1. BaSrZrSnO6 (space group Pmm2, #25), m/n superlattice, m = 2, n = 2: MACE-MPA-0 (machine-learned potential) E_f -2.9 eV/atom
2. MoWGe2Si2 (space group Amm2), 1 + 1 superlattice: PET-OMat-S (machine-learned potential) E_f -0.2 eV/atom